Simulation summary

RPBE+D3 gives Rb2Hg7 [P-3m1] an electronic DOS in a window of about ±0.4 eV centered on the Fermi energy of 0.353 states/eV per atom. TPSS predicts that ThIrCd [P-62m] has an electronic DOS in a window of about ±0.4 eV centered on the Fermi energy of 0.715 states/eV per atom. LDA predicts that Ge7C [P3m1] has an electronic DOS in a window of about ±0.4 eV centered on the Fermi energy of 0.117 states/eV per atom. PBE predicts that the Pt_{Au} defect in AuGa [Pnma] (12.5% Pt) has an electronic DOS in a window of about ±0.4 eV centered on the Fermi energy of 0.267 states/eV per atom. SCAN gives the Pd_{Fe}^{0} defect in FePdSi4 [R-3m] (24-atom cell) an electronic DOS in a window of about ±0.4 eV centered on the Fermi energy of 0.273 states/eV per atom. vdW-DF-cx predicts that the Pb_{Sn} defect in body-centered tetragonal Sn [I4/mmm] (6.25% Pb) (remark: doubtful) has an electronic DOS in a window of about ±0.4 eV centered on the Fermi energy of 0.501 states/eV per atom. PBE gives Y2Tl5In [I4/mmm] an electronic DOS in a window of about ±0.4 eV centered on the Fermi energy of 0.519 states/eV per atom. PBEsol gives TaNbC2 [P4/mmm] an electronic DOS in a window of about ±0.4 eV centered on the Fermi energy of 0.334 states/eV per atom. r2SCAN gives HfZr3C2N2 [Cmmm] an electronic DOS in a window of about ±0.4 eV centered on the Fermi energy of 0.239 states/eV per atom. optB88-vdW predicts that N substituting for C (site 1 of 3) in HfTa4C5 [R-3m] (5% N) has an electronic DOS in a window of about ±0.4 eV centered on the Fermi energy of 0.273 states/eV per atom. r²SCAN+SOC gives the V_{N}^{0} defect (site 1 of 3) in ordered Hf0.2Ti0.8N [R-3m] (40-atom cell) an electronic DOS in a window of about ±0.4 eV centered on the Fermi energy of 0.398 states/eV per atom. r²SCAN+rVV10 predicts that the Sb_{Mo} defect in a sheet of ordered W0.5Mo0.5Te2 (1 in 6) has an electronic DOS in a window of about ±0.4 eV centered on the Fermi energy of 0.288 states/eV per atom. PBE gives the P_{Br} defect in ScV2N2Br [P-6m2] (1 in 4) an electronic DOS in a window of about ±0.4 eV centered on the Fermi energy of 0.703 states/eV per atom, a degree of spin polarisation around E_F of 7.15 %, a net spin magnetisation per cell of 2.019 μ_B and a largest on-site spin moment of 0.469 μ_B. PBE gives the Al_{Sn} defect in a sheet of NbSnS4 (25% Al) (remark: doubtful) an electronic DOS in a window of about ±0.4 eV centered on the Fermi energy of 0.290 states/eV per atom. PBE predicts that Cl substituting for Se (next to 2 Mo and 1 W) in NbW2MoSe8 [Pmm2] (1 in 16) (remark: doubtful: the average over energy may be far from the value at the Fermi level itself, and can even change the other way) has an electronic DOS in a window of about ±0.4 eV centered on the Fermi energy of 0.315 states/eV per atom. AM05 gives the In_{Zn} defect in PdZnAl4 [I222] (under -1.2% of biaxial strain in the (100) plane, 1 in 4) an electronic DOS in a window of about ±0.4 eV centered on the Fermi energy of 0.342 states/eV per atom. PBE gives PtPdSi2 [P21/m] (under -3% of biaxial strain in the (010) plane (on the ordered crystal's own axes)) an electronic DOS in a window of about ±0.4 eV centered on the Fermi energy of 0.229 states/eV per atom. PBE gives the Si_{C} defect (next to 6 Nb) in Hf3Nb3Al2C4 [P-3m1] (1 in 12) an electronic DOS in a window of about ±0.4 eV centered on the Fermi energy of 0.323 states/eV per atom. PBE gives the Cd_{Al} defect in ZrZn2Al [P4/mmm] (25% Cd) an electronic DOS in a window of about ±0.4 eV centered on the Fermi energy of 0.413 states/eV per atom. TPSS predicts that the V_{Ta}^{0} defect in TiTaAl6 [P4/mmm] (32-atom cell) has an electronic DOS in a window of about ±0.4 eV centered on the Fermi energy of 0.318 states/eV per atom. r2SCAN predicts that P substituting for N (site 2 of 2) in Ta5NbN3 [Cm] (1 in 9) has an electronic DOS in a window of about ±0.4 eV centered on the Fermi energy of 0.389 states/eV per atom. PBE+D3(BJ) predicts that the Li_{Pt} defect in PtTe [R-3m] (1 in 14) has an electronic DOS in a window of about ±0.4 eV centered on the Fermi energy of 0.489 states/eV per atom. PBE predicts that PdNiGe [Pmn21] has an electronic DOS in a window of about ±0.4 eV centered on the Fermi energy of 0.389 states/eV per atom. optB86b-vdW predicts that BaAl2 [Fd-3m] has an electronic DOS in a window of about ±0.4 eV centered on the Fermi energy of 0.511 states/eV per atom. r2SCAN predicts that B2 TiCo [Pm-3m] has an electronic DOS in a window of about ±0.4 eV centered on the Fermi energy of 0.622 states/eV per atom, a degree of spin polarisation around E_F of 64.43 % and a largest on-site spin moment of 1.401 μ_B. PBEsol gives the Li_{Zn} defect in Na2Zn2AsSb [P4mm] (12.5% Li) an electronic DOS in a window of about ±0.4 eV centered on the Fermi energy of 0.144 states/eV per atom. r2SCAN predicts that C14 ZrAl2 [P63/mmc] has an electronic DOS in a window of about ±0.4 eV centered on the Fermi energy of 0.343 states/eV per atom. r2SCAN predicts that NiIr3 [Pm-3m] has an electronic DOS in a window of about ±0.4 eV centered on the Fermi energy of 0.975 states/eV per atom, a degree of spin polarisation around E_F of -10.09 % and a largest on-site spin moment of 0.945 μ_B. MS2 gives the P_{Se} defect in a sheet of HfSe2 (12.5% P) an electronic DOS in a window of about ±0.4 eV centered on the Fermi energy of 0.254 states/eV per atom. PBE predicts that ScTiN2 [P4/mmm] has an electronic DOS in a window of about ±0.4 eV centered on the Fermi energy of 0.292 states/eV per atom and a maximum phonon frequency at Γ (simulation cell) of 583.3 cm^-1. r2SCAN predicts that the H_{i}^{0} defect in ordered Zr0.4Ti0.6N [R-3m] (40-atom cell) has an electronic DOS in a window of about ±0.4 eV centered on the Fermi energy of 0.352 states/eV per atom. PW91 predicts that the Hf_{Ti} defect (site 2 of 2) in ordered Zr0.25Ti0.75Si2 [Cm] (1 in 6) has an electronic DOS in a window of about ±0.4 eV centered on the Fermi energy of 0.274 states/eV per atom.